Computed values

Crystal, Space group, Case, Theory, Remark, Result
titanium disilicide (TiSi2), P6222, "(01-12) surface plane, C40 structure, 15.3 Å slab, relaxed in the 1×1 cell, cut between atomic planes 0.44 Å apart, with 1 Si per cell outermost on one side and 2 Si per cell on the other", r2SCAN, r2SCAN probably overstates the clean faces' magnetism, work function (on the side cut with 1 Si per cell outermost) 4.28 eV; work function (on the side cut with 2 Si per cell outermost) 4.58 eV
(001)-oriented polar orthorhombic HfO2 (space group Pca2_1) between short-circuited oxygen-terminated IrO2(100) electrodes, -, "8 cation planes thick, rutile IrO2 strained to fit the film, abrupt single-domain model, polarization counted from cubic fluorite, polarized from bottom to top, with one O moved from the film's outermost layer into the electrode at the top interface, one per 79 Å², neutral cell", PBEsol with a finer k-mesh on r2SCAN+rVV10 geometries, the same calculation in r2SCAN+rVV10 missed its lab check; the electrode is strained by up to 5.1%; the film became distorted at an interface, energy to move that O into the electrode 5.85 eV
"fluorinated (111) surface of cubic bixbyite In2O3, 3.4 F atoms/nm²", -, "reaction In* + F* + iPrOH(g) → In(OiPr)* + HF(g) at a top In atom (originally bonded to 3 O and 3 F), periodic surface cell, 1.78 nm² in area", r2SCAN+rVV10, not checked against measurements, reaction energy of the ligand's uptake -0.19 eV
beta-silicon nitride, -, "Ti_{Si}-V_{N}, lowest formation energy configuration for each q", HSE06, not checked against measurements, transition level above valence band (0/-1) 2.83 eV; pressure coefficient of the transition level's height above the valence band (0/-1) 12 meV/GPa; pressure coefficient of the transition level's depth below the conduction band (0/-1) 2 meV/GPa